* NiHfAs2(100) slab in No. 129, slab thickness = 9.5 Å: DFT (PBEsol) work function 4.49 eV
* SrCa3Y2O6 in No. 8: HSE06 hybrid DFT calculated E_gap 0.00 eV
* Pt4Co3NiGa4 in No. 2: PET-OMat-S (machine-learned potential) speed of sound (shear waves, polycrystal) 2.084 km s⁻¹, Debye temperature (elastic) 291.8 K
* Ti3VC2N2 in No. 12: PET-OMat-S (machine-learned potential) GH 180.4 GPa, Hill Young's modulus EH 440.4 GPa, Poisson's ratio (Hill) 0.221, speed of sound (longitudinal, polycrystalline) 9.739 km s⁻¹, speed of sound (shear waves, polycrystal) 5.829 km s⁻¹, Debye temperature (elastic) 902.2 K
* MgPtPdAl(110) slab in No. 216, slab thickness = 13.1 Å: r²SCAN+SOC work function 4.50 eV
* Mg4Pd3In in P4/mmm, Tl substituting for In, 12.5% Tl: HSE06 hybrid DFT density of states within about 0.4 eV of the Fermi energy 0.290 states/eV per atom
* Ta6Nb5 in No. 12: r2SCAN meta-GGA formation energy per atom 0.00 eV atom⁻¹
* UNi4Al in No. 216, thallium dopant on an aluminum site (Tl_Al), substitution level 1/4: DFT (PBEsol) substitution energy E_sub 1.35 eV
* Ti2Ag in I4/mmm, (100) surface, 5.8 Å film: BEEF-vdW density of states within about 0.2 eV of the Fermi energy 1.648 states/eV per atom
* HfWCr4 in No. 216, manganese dopant on a chromium site (Mn_Cr), substitution level 1/16: r2SCAN meta-GGA density of states within about 0.4 eV of the Fermi energy 1.034 states/eV per atom
* dialuminum tritelluride(010) slab in No. 9, slab thickness = 19.0 Å: rev-vdW-DF2 E_vac − E_VBM 5.24 eV
* GdP5(001) slab in No. 11, slab thickness = 5.2 Å: DFT (PBEsol) mean NN distance 2.264 angstrom
* KMnCl3 in P4/mbm: r2SCAN meta-GGA (remark: not the ground state) GH 18.56 GPa, Hill Young's modulus EH 47.76 GPa, elastic tensor component C11 55.16 GPa, elastic tensor component C12 22.61 GPa, elastic tensor component C13 28.58 GPa, elastic tensor component C33 70.01 GPa
* LaRu in P63/mmc, neutral C interstitial, 32-atom cell: DFT-LDA (remark: doubtful) density of states within about 0.4 eV of the Fermi energy 0.663 states/eV per atom
* Ba3Ti2PbO9 in No. 38: HSE06 hybrid DFT calculated max. energy gap near EF 1.709 eV, calculated E_gap (HOMO-LUMO) 1.709 eV
* CsGaCl3 in No. 2: r2SCAN meta-GGA (remark: doubtful) harmonic average of the effective mass of holes over crystal directions 1.996 m_e